With r2SCAN+rVV10, we obtain for a freestanding HfO2 membrane with (101) faces and 6 cation layers, derived from the tetragonal P42/nmc polymorph (indexed on a 3.6 × 3.6 × 5.2 Å cell, with 2 H2O taken up on each face, doped with 2 La for Hf and 1 O vacancy per 45 Å² cell, dopants in the middle layers) (remark: not checked against measurements; the doped film is only metastable; sensitive to the arrangement of H; its sign can depend on which middle layer the dopants took) a doping-induced shift in the vacuum-level offset (high-E_vac side minus low-E_vac side, as assigned before doping) of -0.64 eV.
Calculations on a free-standing (0001) film of 7 cation layers cut from wurtzite (P63mc) AlN (2×2 cell, with 3 × (OH⁻ added on the positive face and H⁺ added on the negative face), doped with 1 Sc for Al per 33 Å² cell, dopants in the outermost cation layer at the polarization's positive face) with PBEsol on r2SCAN+rVV10 geometries (remark: not checked against measurements; includes a lasting rearrangement of the host; sensitive to the arrangement of H) yield a change in vacuum-level offset upon doping (positive-polarization face minus negative-polarization face) of 0.06 eV.